{"formula": "V3Ru2Ir", "sg": "C2/m", "xc": "DFT (PBEsol)", "volume [Å³/atom]": 13.3}
{"formula": "monoclinic K2RbSc3Se6 (potassium rubidium scandium selenide)", "sg": "Cm, #8", "xc": "r2SCAN meta-GGA", "density [g/cm³]": 3.991, "mean distance to the nearest neighbour [Å]": 2.870, "lattice constant a [Å]": 6.910, "lattice constant b [Å]": 11.97, "lattice constant c [Å]": 8.106, "β of the conventional cell [°]": 106.5}
{"formula": "cubic Cu-Pt-Al compound CuPt3Al8", "sg": "Pm-3m, #221", "xc": "OFR2", "density of states within about 0.4 eV of the Fermi level [states/eV per atom]": 0.379}
{"formula": "ScInAl2N4", "sg": "R3m", "xc": "DFT-LDA", "calculated band gap [eV]": 1.46}
{"formula": "tetragonal Mg-Ni-Pd compound Mg3NiPd2", "sg": "P4/mmm, #123", "xc": "optB86b-vdW", "calculated band gap [eV]": 0.00}
{"formula": "In4PAs2Sb", "sg": "P-42m", "xc": "DFT (PBEsol)", "shear modulus (Hill average) [GPa]": 25.20, "Young's modulus (Hill average) [GPa]": 65.40, "elastic constant C11 [GPa]": 76.47, "elastic constant C12 [GPa]": 42.65, "elastic constant C13 [GPa]": 42.77, "elastic constant C33 [GPa]": 76.08}
{"formula": "Ca2IrRhN2", "sg": "Pmmm", "case": "on the lattice of Sr2IrRhN2", "xc": "HSE06 hybrid DFT", "remark": "without LO-TO splitting", "top optical phonon [cm-1]": 845}
{"formula": "Bi3SbS4O4", "sg": "Amm2", "xc": "DFT (PBEsol)", "shear modulus (Hill average) [GPa]": 18.49, "Young's modulus (Hill average) [GPa]": 51.53, "highest zone-centre vibration of the computed cell [cm⁻¹]": 509.7, "Poisson's ratio (Hill average)": 0.393, "longitudinal speed of sound in a polycrystal [km/s]": 3.830, "transverse speed of sound in a polycrystal [km/s]": 1.607}
{"formula": "cubic Ru-Pt compound Ru3Pt", "sg": "Pm-3m, #221", "xc": "DFT (PBEsol)", "longitudinal speed of sound in a polycrystal [km/s]": 6.392, "transverse speed of sound in a polycrystal [km/s]": 3.733, "elastic Debye temperature [K]": 515.1}
{"formula": "tetragonal TiGeTe", "sg": "P4/nmm, #129", "case": "cell parameters taken from HfGeTe", "xc": "PBEsol+DMFT", "largest lasting moment of a d shell in the paramagnet [μB]": 0.087, "largest instantaneous moment of a d shell [μB]": 1.621, "mass enhancement of the quasiparticles": 1.142}
{"formula": "monoclinic Au-In compound AuIn", "sg": "P2_1/m, #11", "xc": "PET-MAD-S 1.6 (machine-learned potential)", "volume [Å³/atom]": 20.9}
{"formula": "tetragonal BeCdO2 (beryllium cadmium oxide)", "sg": "I-42d, #122", "case": "under an applied pressure of 12 GPa", "xc": "evGW0@r²SCAN", "calculated band gap [eV]": 3.47}
{"formula": "trigonal Ta-Mo compound Ta4Mo5", "sg": "P-3m1, #164", "xc": "r2SCAN meta-GGA", "calculated band gap [eV]": 0.00}
{"formula": "monoclinic CoPtSe4 (cobalt platinum selenide)", "sg": "P2/m, #10", "case": "-3% uniaxial strain parallel to [010]", "xc": "SG4", "density of states within about 0.2 eV of the Fermi level [states/eV per atom]": 0.382}
{"formula": "trigonal WMoSSe3", "sg": "P3m1, #156", "xc": "r²SCAN+D3(BJ)", "calculated band gap [eV]": 0.78}
{"formula": "B1 BaTe", "case": "under an applied pressure of 0.5 GPa", "xc": "DFT (PBEsol)", "mean electron mass [m_e]": 0.34}
{"formula": "tetragonal CdHgS2 (cadmium mercury sulfide)", "sg": "P-4m2, #115", "case": "superlattice with 4/4 periodicity", "xc": "r2SCAN meta-GGA", "mean lattice thermal conductivity at 300 K [W/(m K)]": 1.104, "lattice thermal conductivity across the c axis at 300 K [W/(m K)]": 1.267, "lattice thermal conductivity along the c axis at 300 K [W/(m K)]": 0.778, "mean lattice thermal conductivity at 300 K with a single isotope of each element [W/(m K)]": 1.119}
{"formula": "trigonal Ru-Al compound RuAl3", "sg": "P-3m1, #164", "xc": "M06-SX", "density of states within about 0.2 eV of the Fermi level [states/eV per atom]": 0.363}
{"formula": "hexagonal ScInSe2 (scandium indium selenide)", "sg": "P6_3/mmc, #194", "case": "(0001) biaxial strain, ε = -1%", "xc": "HSE06 hybrid DFT", "remark": "without LO-TO splitting", "top optical phonon [cm-1]": 308}
{"formula": "trigonal BGa3Al4N8", "sg": "P3m1, #156", "xc": "DFT-LDA", "hole mass (harmonic mean over directions) [m_e]": 0.697}
{"formula": "orthorhombic Ti3NiPd2Ge3 (titanium nickel palladium germanide)", "sg": "Amm2, #38", "case": "+1.5% uniaxial strain parallel to [100]", "xc": "r2SCAN meta-GGA", "density of states within about 0.2 eV of the Fermi level [states/eV per atom]": 0.510, "energy relative to the unstrained cell [meV/atom]": 1.525, "uniaxial stress, positive in tension [GPa]": 2.168}
{"formula": "rhombohedral CsYIn2Br6 (cesium yttrium indium bromide)", "sg": "R3, #146", "xc": "r2SCAN meta-GGA", "volume [Å³/atom]": 41.3}
{"formula": "tetragonal Ti-Pt-Pd compound TiPt6Pd", "sg": "P4/mmm, #123", "xc": "HISS", "density of states within about 0.2 eV of the Fermi level [states/eV per atom]": 0.635}
{"formula": "cubic Mn-Sn compound Mn3Sn", "sg": "Fm-3m, #225", "xc": "HSE06 hybrid DFT", "remark": "not the ground state", "net moment [μB/atom]": 3.10}